Calculated properties

V3Mo4 [R-3], Cr incorporated on the Mo sublattice (next to 2 Mo and 6 V), sublattice concentration 1/16 by DFT-r2SCAN => near-Fermi-level density of states (DOS, window half-width ≈ 0.4 eV) 0.735 states/eV per atom
YBiSe [P4/nmm], S incorporated on the Se sublattice, x_S = 25% by WC (remark: doubtful: the k-mesh, or the interpolation on it, may be too coarse) => near-Fermi-level density of states (DOS, window half-width ≈ 0.4 eV) 0.223 states/eV per atom
CaTiSb2 [R-3m], Hf substituting for Ti, 25% Hf by BEEF-vdW => near-Fermi-level density of states (DOS, window half-width ≈ 0.4 eV) 0.463 states/eV per atom
MgLa12Al3 [P4/mmm] by r2SCAN-L => near-Fermi-level density of states (DOS, window half-width ≈ 0.4 eV) 1.273 states/eV per atom
NbRh [P4/mmm], Mo incorporated on the Rh sublattice, sublattice concentration 1/16 by HISS => near-Fermi-level density of states (DOS, window half-width ≈ 0.4 eV) 0.586 states/eV per atom
CsAgCl3 [I4/mmm] by r2SCAN+SOC => near-Fermi-level density of states (DOS, window half-width ≈ 0.4 eV) 0.220 states/eV per atom
ScHfZr6 [P-6m2], W incorporated on the Zr sublattice (site 1 of 2), sublattice concentration 1/18 by DFT-PBEsol => near-Fermi-level density of states (DOS, window half-width ≈ 0.4 eV) 1.047 states/eV per atom
Hf2CSi [P6_3/mmc] by BEEF-vdW => near-Fermi-level density of states (DOS, window half-width ≈ 0.4 eV) 0.356 states/eV per atom
TiHf2NbTe8 [P1], Se incorporated on the Te sublattice (site 8 of 8), sublattice concentration 1/16 by SCAN+rVV10 (remark: doubtful: the cell isn't fully relaxed) => near-Fermi-level density of states (DOS, window half-width ≈ 0.4 eV) 0.431 states/eV per atom
MnGaGe [P4/nmm], Al substituting for Ge, 1 in 8 by DFT-HSE06 => near-Fermi-level density of states (DOS, window half-width ≈ 0.4 eV) 0.264 states/eV per atom, spin polarization around the Fermi energy -5.05 %, net magnetic moment of the simulation cell (spin only) 29.38 μB, largest atomic spin magnetic moment 3.990 μB
ScHf3Ir12 [P4/mmm], neutral H at an interstitial site, 32-site supercell by DFT-PBEsol => near-Fermi-level density of states (DOS, window half-width ≈ 0.4 eV) 0.762 states/eV per atom
Ag12AlSn3 [P4/mmm], Au incorporated on the Ag sublattice (site 1 of 5), x_Au = 8.33% by optB86b-vdW (remark: doubtful) => near-Fermi-level density of states (DOS, window half-width ≈ 0.4 eV) 0.286 states/eV per atom
La3Pt8Ni [R-3m], Y incorporated on the La sublattice (20-fold site), sublattice concentration 1/12 by r2SCAN+SOC => near-Fermi-level density of states (DOS, window half-width ≈ 0.4 eV) 0.647 states/eV per atom
La4BiAs2Te [P-1] by DFT-PBEsol => near-Fermi-level density of states (DOS, window half-width ≈ 0.4 eV) 0.326 states/eV per atom
NiPd3Cu2Sn2 [Pmmm] by DFT-PBEsol => near-Fermi-level density of states (DOS, window half-width ≈ 0.4 eV) 0.488 states/eV per atom, G_H 48.21 GPa, polycrystalline Young's modulus (Hill) 131.8 GPa, max. Γ phonon freq. (computed cell) 220.9 cm-1, mixing enthalpy with respect to Pmmm Pd2CuSn and Pmmm Ni2CuSn 9.233 meV/atom, Poisson's ratio (Hill) 0.367
ZrNbSb [I4/mmm], neutral Sb vacancy, 30-site supercell by DFT-PBEsol => near-Fermi-level density of states (DOS, window half-width ≈ 0.4 eV) 0.658 states/eV per atom
Hf3Ru2Ir [P4/mmm] by DFT-PBEsol => near-Fermi-level density of states (DOS, window half-width ≈ 0.4 eV) 0.562 states/eV per atom
MnFe7 [I4/mmm], Cd incorporated on the Mn sublattice, sublattice concentration 1/4 by DFT-r2SCAN => near-Fermi-level density of states (DOS, window half-width ≈ 0.4 eV) 0.763 states/eV per atom, spin polarization around the Fermi energy -57.92 %, net magnetic moment of the simulation cell (spin only) 84.49 μB, largest atomic spin magnetic moment 3.457 μB
Hf2CoNi [P4/mmm], Ti incorporated on the Hf sublattice, sublattice concentration 1/16 by r2SCAN+SOC => near-Fermi-level density of states (DOS, window half-width ≈ 0.4 eV) 0.932 states/eV per atom
Sc4As3Te [P6_3/mmc], Pb incorporated on the As sublattice (site 1 of 2), sublattice concentration 1/18 by DFT-PBEsol => near-Fermi-level density of states (DOS, window half-width ≈ 0.4 eV) 0.294 states/eV per atom
ZrPd7As2 [Fmmm], Pt incorporated on the Pd sublattice (12-fold site), sublattice concentration 1/21 by DFT-r2SCAN => near-Fermi-level density of states (DOS, window half-width ≈ 0.4 eV) 0.417 states/eV per atom
Hf2Pt3Ni3 [Pmmm] by WC (remark: doubtful: the average over energy may be far from the value at the Fermi level itself, and can even change the other way) => near-Fermi-level density of states (DOS, window half-width ≈ 0.4 eV) 0.264 states/eV per atom
Y8Bi3SbTe4 [R-3m], Se incorporated on the Te sublattice (site 1 of 2), sublattice concentration 1/8 by r2SCAN+D3(BJ) => near-Fermi-level density of states (DOS, window half-width ≈ 0.4 eV) 0.399 states/eV per atom
LiIrPb2O6 [R3] by r2SCAN+SOC => near-Fermi-level density of states (DOS, window half-width ≈ 0.4 eV) 0.338 states/eV per atom